With hybrid DFT (HSE06), we obtain for AgInSe3Zn (Cm) a calculated minimum direct band gap of 0.92 eV and a calculated band gap including spin-orbit coupling of 0.90 eV.
With DFT (r2SCAN), we obtain for AgAu5Ge (P4/mmm) an enthalpy of formation of 0.02 eV/atom.
Calculations on AsBePSn (Cc) with G0W0 with spin-orbit coupling yield a calculated band gap Eg of 1.53 eV.
Calculations on Fe7Ti3O15 (P-1) with r²SCAN+U yield a D_calc of 4.93 g/cm^3 and an energy relative to competing phases of 5 meV/atom.
Calculations on Sc2In4O9 (P-3c1) with a fit to the RPA's screening (on r²SCAN's bands) yield a screening wave vector of 1.42 Å⁻¹.
With r²SCAN+rVV10, we obtain for the (110) surface of Ag2BeSiS4 (I-4) (remark: a learned potential puts a cut that couldn't be used 0.07 J/m² lower) an ionisation energy I at the semilocal level of 5.99 eV and a depth of the conduction band minimum below the vacuum level in semilocal DFT of 3.29 eV.
Calculations on IrSe32Te7 (P1) with r²SCAN+rVV10 yield an enthalpy of formation of 0.09 eV/atom.
With a hydrogen-like model (on r²SCAN's band mass), we obtain for In_Ge in ordered Ge0.75Si0.25 (P-4m2) (remark: a hydrogen-like estimate) an acceptor transition level relative to the valence band maximum of 0.01 eV and a deepest defect level measured from the nearest band edge of 0.01 eV.
Calculations on HNi10Pr2 (Cmm2) (spin-restricted) with DFT (r2SCAN) yield a D_calc of 8.58 g/cm^3 and a total DOS at the Fermi energy of 1.22 per eV per atom.
With DFT (r2SCAN), we obtain for Co6FeGe (P-6m2) an enthalpy of formation of 0.06 eV/atom.
With the RPA on the volume (on r²SCAN's orbitals), we obtain for CNbTi3 (C2/m) an equilibrium volume V0 within the random phase approximation (RPA) of 15.01 Å³/atom.
With optB86b-vdW, we obtain for HgK2O2 (I4/mmm) a net magnetic moment μ of 0.00 μB per atom.
With DFT (r2SCAN), we obtain for a (011) slab of strontium azide (Sr(N3)2) (Fddd) a surface energy of 0.24 J/m^2.
Calculations on Tb2Ir2Be (C2/c) with DFT (r2SCAN) yield a D_calc of 12.46 g/cm^3, an energy relative to competing phases of 28 meV/atom and a total DOS at the Fermi energy of 0.40 per eV per atom.
With PBE0, we obtain for B4Ba4CaO28PdSi8 (Fmm2) a calculated band gap Eg of 5.05 eV.
With DFT (r2SCAN), we obtain for Ge3PtSc4 (Pmm2) a D_calc of 6.42 g/cm^3, an energy relative to competing phases of 37 meV/atom, an E_coh of 5.16 eV/atom and a total DOS at the Fermi energy of 0.59 per eV per atom.
With r²SCAN+rVV10, we obtain for Ag2S2SeSi (Imm2) a net magnetic moment μ of 0.00 μB per atom.
Calculations on GeN2Y3 (P6_3/mmc) with r²SCAN+rVV10 yield a net magnetic moment μ of 0.00 μB per atom.
Calculations on Al6Ge5 (R-3c) with r²SCAN+rVV10 (remark: with most of the surface rearranged) yield a Wulff shape elongation of 1, a Wulff shape flatness of 1.18, a fractional area of the dominant set of symmetry-equivalent faces on the Wulff polyhedron of 44 %, a weighted surface energy of the Wulff shape of 0.944 J/m^2, a formation energy at a particle size of 5 nm of 0.197 eV/atom and a sphericity of the equilibrium crystal shape of 0.94.
Calculations on CrB-type AlHf (Cmcm) with DFT (PBEsol) yield a bulk modulus of 123 GPa.
Calculations on a (01-11) slab of EuGe2-type calcium disilicide with BEEF-vdW, on RPBE's structures yield an E_ads(O) from BEEF-vdW of -1.78 eV, an adsorption energy ΔE_ads of OOH calculated with the BEEF-vdW functional of 1.88 eV and a ΔΔE_ads(O − OOH) from DFT with BEEF-vdW of -3.67 eV.
Calculations on a (31-1) slab of Br8Rb2Sn3 (C2/m) with r²SCAN+rVV10 yield a CO adsorption energy with the functional used in this calculation of -0.221 eV and a CO bond length after adsorption of 1.125 Å.
Calculations on a (111) slab of B3BeTa4 (Pmm2) with DFT (r2SCAN) yield a surface energy of 3.43 J/m^2.
Calculations on a (411) slab of AsSc3Te3 (I4_132) with DFT (r2SCAN) yield a surface energy of 0.59 J/m^2.
Calculations on Ag5Cd5Mg2 (C2/m) with DFT (r2SCAN) yield a bulk modulus of 77 GPa.
With RPBE, we obtain for the (100) surface of MnGa2 (P4/mmm) an E_ads(H) from RPBE of -0.27 eV, an E_ads(N) from RPBE of -0.09 eV and a difference in energy of adsorption (H minus N) at the GGA-RPBE level of -0.18 eV.
Calculations on As2SSe6 (C2/m) with r²SCAN+D4 yield a V/N of 22.6 Å³/atom.
Calculations on N2PtSr2 (I4/mmm) (temperature: 1200) with PET-OMat yield a difference between the highest and lowest coefficients of linear thermal expansion along the lattice axes over 300–1200 K, from molecular dynamics with a universal machine-learning interatomic potential of 19.6 ppm/°C.
Calculations on lithium trisilicate (Li2Si3O7) (Pbcm) with r²SCAN+rVV10 yield a calculated band gap Eg of 5.93 eV.
Calculations on Cu5Ge (R32) with r²SCAN+rVV10 yield an enthalpy of formation of 0.00 eV/atom.
Calculations on a (011) slab of Ga3PdSr (Cmcm) with DFT (PBEsol) yield a surface energy of 0.98 J/m^2.
With r²SCAN+rVV10, we obtain for strontium plumbate (SrPbO3) (Pnma) a D_calc of 7.26 g/cm^3, an energy relative to competing phases of 95 meV/atom and an E_coh of 4.62 eV/atom. Measurements on it find a density of 7.828 g/cm³ (perovskite, from unit-cell volume).